Task: estimate the WC result for Ba2Cl2Te (space group P-3m1, no. 164).
Answer: calculated Eg^dir 3.123 eV